First-principles data

According to HSE06 hybrid DFT, the point defect Te_Si in Cu2SiTe3 (Cc) (remark: further charges may be stable) has a (0/−) CTL above the VBM of 0.41 eV and a (0/−) CTL below the CBM of 0.46 eV.